Computed values

Calculations on orthorhombic CuBa$_2$F$_6$ in Cmce with r2SCAN+U+rVV10 yield a lowest optic-mode frequency ω$_{opt}$,min of 53 cm⁻¹. Calculations on CaDy3Ni6P6O2 in P4mm (U: 5, valence: 3) with r2SCAN+U, with Dy³⁺ and U = 5 eV yield a highest filled 4f level in r2SCAN+U of -4.1 eV and an energy position of the first unoccupied 4f state from r²SCAN+U of 1.6 eV. With r²SCAN, we obtain for rhombohedral Al$_7$Fe$_3$N$_{10}$ in R3m a bulk modulus of 197 GPa. With r²SCAN, we obtain for orthorhombic dialuminum trisulfide in Pnma an electronic contribution to the dielectric constant from r2SCAN of 4.68. With r²SCAN, we obtain for BeGa2O4 in I-4 a theoretical E$_g$ of 3.51 eV. Calculations on Tl2SrTiSe4 in P21212 with r2SCAN+rVV10 yield a magnetization M of 0.00 μB/atom. Calculations on cubic CoMg$_2$H$_6$ in Fm-3m with r²SCAN yield a polarization contrast in reflectance at 555 nm of 0 points. Calculations on tetragonal ZrNb$_2$WO$_{20}$As$_4$ in P4 with r²SCAN yield a bulk modulus of 62 GPa. With r²SCAN, we obtain for trigonal Al$_4$Ga$_2$Ag$_3$ in P-3m1 a density of 6.35 g cm⁻³, an E$_{compound}$ − E$_{competing}$ phases of 26 meV/atom, an E$_{coh}$ of 3.19 eV/atom and a total DOS at the Fermi energy of 0.23 per eV per atom. Calculations on orthorhombic palladium diselenide (gap: HSE06, wavelength: 365, period: 100, width: 30, height: 150) with Meep, on r2SCAN yield a wire grid polarizer contrast ratio at 365 nm of 26.0 dB and a transmission of the wire grid at 365 nm of 65 %. Calculations on the (1 1 0) surface plane of tetragonal AlInTe$_2$ in I4/mcm with r2SCAN+rVV10 yield an ionization potential of 4.53 eV. With r²SCAN, we obtain for Ba8In8O19 in Cm a formation energy from the elements of -2.28 eV/atom. Calculations on orthorhombic lithium metatantalate in Pnma with r2SCANh, of the electrons alone, at long wavelengths yield a linear birefringence of 0.416 and a refractive index of 2.087. Experiment gives LiTaO3 (R3c) a size of the birefringence of 0.006 (single crystal, at 589 nm) and a refractive index of 2.18 (single crystal, at 633 nm, listed as n0). Calculations on trigonal Mg$_2$As$_2$Te$_2$Se$_3$ in P-3m1 with r2SCAN+rVV10 yield a formation energy from the elements of -0.65 eV/atom. Calculations on Cs3BaBi4O12 in Im-3m with r2SCAN+rVV10, from the Fermi surface yield a mean plasma energy ħω_p of 2.74 eV. Calculations on cubic perovskite barium metasilicate with r²SCAN yield a bulk modulus of 205 GPa. Calculations on titanite-type CaSi$_2$O$_5$ in C2/c (temperature: 600) with Boltzmann equation in r2SCAN yield a mean phonon thermal conductivity at 600 K calculated with the r2SCAN functional of 5.7 W m-1 K-1, a smallest principal value of the lattice thermal conductivity tensor at 600 K from the Boltzmann transport equation with r²SCAN of 5.04 W m-1 K-1, a max/min LTC anisotropy at 600 K (DFT-r2SCAN + BTE) of 1.34, a r2SCAN BTE mode-averaged phonon linewidth normalized by frequency at 600 K of 2.90 % and a proportion of κ$_L$ due to wave-like phonon tunnelling at 600 K (Boltzmann equation, r2SCAN) of 17.00 %. With HSE06, we obtain for tetragonal B$_2$AsP in P-4m2 a theoretical E$_g$^dir of 1.99 eV, a theoretical band-gap energy (incl. SOC) of 1.74 eV, a density of 4.22 g cm⁻³ and an E$_{compound}$ − E$_{competing}$ phases of 27 meV/atom. Calculations on trigonal ruthenium ditelluride in P-31m (temperature: 300) with Boltzmann equation in PET-MAD, on a structure that the potential relaxed and DFT didn't yield an average lattice thermal conductivity at 300 K from the Boltzmann transport equation with a machine-learned potential of 7.06 W m-1 K-1, a largest eigenvalue of the κ$_l$ tensor at 300 K (MLIP + BTE) of 8.08 W m-1 K-1, a lattice contribution to the thermal conductivity at 300 K, minimized over direction (Boltzmann equation, ML interatomic potential) of 6.55 W m-1 K-1, an anisotropy factor κ$_{lat}$(max)/κ$_{lat}$(min) at T = 300 K from the BTE with MLIP force constants of 1.23, an average isotopically pure lattice thermal conductivity at 300 K (BTE, machine-learning potential) of 7.41 W m-1 K-1 and a MLIP-predicted mean relative line width of the phonon modes at 300 K from the Peierls-Boltzmann equation of 0.57 %. Calculations on orthorhombic lithium metagallate in P2$_1$2$_1$2$_1$ with HSE06 yield a theoretical E$_g$ of 5.06 eV. As measured, LiGaO2 (Pna21) has a band gap of 5.2 eV. With r²SCAN, we obtain for the (011) surface of NiPd3Si4 in P21/m (no spin) an E$_{surf}$ of 1.44 J/m^2. With r²SCAN, we obtain for tetragonal HgNa$_2$SiO$_4$ in I-4 a density of 5.04 g cm⁻³, an E$_{compound}$ − E$_{competing}$ phases of 56 meV/atom and an E$_{coh}$ of 4.29 eV/atom. Calculations on CaLaAs2 in P4/mmm with r2SCAN+rVV10 yield a formation energy from the elements of -1.39 eV/atom. With r²SCAN, we obtain for the (1 1 0) surface plane of cubic Pb$_2$NaIO$_6$ in Pa-3 an ionization potential of 6.23 eV.